crystal & symmetry & system & method & remark & result \\
\hline
Ba3ScTa2O9 & P-3m1 & - & DFT-LDA & - & density of states within about 0.4 eV of the Fermi level 0.186 states/eV per atom \\
Ga3TeSeS & - & nanosheet & HISS+SOC & doubtful & ionization energy 5.8 eV \\